Simulation summary

* α-cristobalite SiO2(101) slab with single (Q3) silanols at a coverage of 4.9 nm⁻², C atom (in C7H9O2Si; bonded to 3 H and O) of the adsorbed product of the step O-SiPh(OMe)2* + H2O → O-SiPh(OH)(OMe)* + MeOH (earlier: SiPh(OMe)3 binds at O-H and loses OMe as MeOH), coverage 0.61 per nm²: r2SCAN ΔSCF on r2SCAN+rVV10 geometries (remark: not checked against measurements; the product may have lower forms) core-level C 1s binding-energy shift (relative to C bonded to 3 H and O in gaseous SiPh(OMe)3) -0.18 eV, initial-state part of the C 1s shift (relative to C bonded to 3 H and O in gaseous SiPh(OMe)3) 0.48 eV, final-state (screening) part of the C 1s shift (relative to C bonded to 3 H and O in gaseous SiPh(OMe)3) -0.66 eV